Simulation summary

| formula | case | method | remark | E_ads before reaction (negative = bound) [eV] | reaction energy from separated reactants to separated products [eV] | reaction energy from separated reactants to separated products at the most favorable site found [eV] | energy change on going from infinitely separated reactants to surface-bound products, before any desorb [eV] | energy cost of releasing the product molecule from the surface into the gas phase [eV] |
|---|---|---|---|---|---|---|---|---|
| (101)-oriented alpha-cristobalite SiO2 with a silanol number of 4.9 OH/nm2 (all single silanols) | reaction O-H* + Ta(NtBu)(NMe2)3 → O-Ta(NtBu)(NMe2)2* + HNMe2 (first ligand exchange), simulation cell of area 1.63 nm² | HSE06-D3(BJ)//r²SCAN+rVV10 | not checked against measurements | -1.23 | -1.55 | -1.80 | -2.41 | 0.86 |